{"formula": "monoclinic Au2O11Se4", "sg": "C2/c", "case": "point defect V_{O}, 8f lattice site located at 0.13, 0.05, 0.75", "xc": "r2SCAN with HSE06 band edges", "remark": "further charges may be stable", "N_unpaired (q = +2)": 0.00, "N_unpaired (q = +1)": 1, "N_unpaired (q = 0)": 0.00}
{"formula": "trigonal FrO8ScSe2", "sg": "P-3", "case": "point defect Mg_{Sc}", "xc": "r2SCAN with HSE06 band edges", "remark": "further charges may be stable", "N_unpaired (q = 0)": 1, "N_unpaired (q = -1)": 0.00}
{"formula": "defect chalcopyrite zinc gallium telluride", "case": "point defect V_{Te}", "xc": "r2SCAN+rVV10 with HSE06 band edges", "N_unpaired (q = +2)": 0.00, "N_unpaired (q = 0)": 0.00, "N_unpaired (q = -1)": 1, "N_unpaired (q = -2)": 0.00}
{"formula": "SrSc2(SeO3)4", "sg": "P-1", "case": "N on O's site, site 2i at 0.28 0.02 0.68", "xc": "r2SCAN with HSE06 band edges", "N_unpaired (q = +3)": 0.00, "N_unpaired (q = +2)": 1, "N_unpaired (q = +1)": 0.00, "N_unpaired (q = 0)": 1, "N_unpaired (q = -1)": 0.00}
{"formula": "beta-silicon carbide", "case": "point defect Be_{Si}", "xc": "r2SCAN with HSE06 band edges", "remark": "further charges may be stable", "N_unpaired (q = -1)": 1, "N_unpaired (q = -2)": 0.00}
{"formula": "half-Heusler ZrNiSn", "sg": "F-43m", "case": "Sn vacancy", "xc": "r2SCAN with HSE06 band edges", "remark": "further charges may be stable", "N_unpaired (q = +2)": 0.00, "N_unpaired (q = +1)": 1}
{"formula": "cubic magnesium orthogermanate (Mg2GeO4)", "sg": "Fd-3m", "case": "point defect Ge_{i}", "xc": "r2SCAN with HSE06 band edges", "remark": "further charges may be stable", "N_unpaired (q = +4)": 0.00, "N_unpaired (q = +2)": 0.00, "N_unpaired (q = +1)": 1, "N_unpaired (q = 0)": 0.00}
{"formula": "triclinic Ag2AsO6V", "sg": "P-1", "case": "point defect v_{Ag}, Wyckoff site 2i, x = 0.11, y = 0.39, z = 0.21", "xc": "r2SCAN with HSE06 band edges", "remark": "further charges may be stable", "N_unpaired (q = 0)": 1, "N_unpaired (q = -1)": 0.00}